First-principles data

compound, space group, method, calculated G0W0+SOC direct–fundamental gap difference [eV]
AgBC4N4, P-43m, G0W0@r2SCAN (with r2SCAN's spin-orbit coupling added), 0.06